Compound & Space group & Method & Magnetocrystalline anisotropy K [MJ/m³] & Magnetic anisotropy energy (MAE) [meV per magnetic atom] \\
\hline
Tl2ReI2Br4 & C2/m & r2SCAN + spin-orbit coupling & 0.19 & 0.34 \\
PtIrCoTa & Pmmm, orthorhombic & r2SCAN + spin-orbit coupling & 2.70 & 0.96 \\